First-principles data

formula, symmetry, system, method, remark, result
ZnNiCo₂Sc₄, "R3̄m, rhombohedral", [11̄00] axis strained uniaxially by +4.5%, r²SCAN, -, calculated band gap 0.00 eV
VMnLi₄As₃O₁₂, "P1, triclinic", -, GGA-PBEsol, -, Debye temperature from elastic constants 437.5 K
BaSrAl4S8, C222, -1% biaxial strain in the (100) plane, GGA-PBEsol, -, strain energy per atom 1.085 meV/atom; mean biaxial stress (tension positive) -0.753 GPa
CuZn₂Y₂, "C2/m, monoclinic", constrained to the La₂Zn₂Cu lattice, vdW-DF-cx+U, -, calculated band gap 0.00 eV
La₄GeP₂Se, "Cmmm, orthorhombic", -, GGA-PBEsol, -, calculated band gap 0.00 eV
Mn₂Cl₂BrI, "Cm, monoclinic", "two-up, one-down spin sequence", HSE, -, net magnetic moment μ 0.56 μ_B/atom
Mg3Pd4Cd2, P-3m1, -, GGA-PBEsol, -, formation enthalpy -0.53 eV/atom
NiPtFe₃Mn, "Pmm2, orthorhombic", -, SOGGA, doubtful, electronic density of states near the Fermi level (within about 0.2 eV) 0.915 states/eV per atom; spin polarization ratio near the Fermi energy -15.34 %; highest spin moment of any atom 2.613 μ_B